Within G₀W₀@r²SCAN, BeZnSi2N4 (I-4) (start: r²SCAN) is found to have a minimum over k of Ec(k) − Ev(k) in r2SCAN-based G0W0 of 5.67 eV and a lowest direct bandgap relative to the fundamental bandgap (one-shot GW from r2SCAN) of 0.19 eV.

Interstitial H in La2Ni2Zn (Immm) was studied in r2SCAN, where its Eb of one added H atom equals 0.72 eV, its ΔV on adding one H atom equals 4.2 Å^3 and its change in total magnetization of the cell upon insertion of one H atom equals 0.00 μ_B.

The (101) surface of L10 AlTi was studied in PBEsol, where its E_surf equals 1.9 J/m².

CdBiRbTe3 (Cmcm) was studied in r²SCAN+rVV10, where its shear modulus equals 14 GPa and its elastic modulus equals 34 GPa.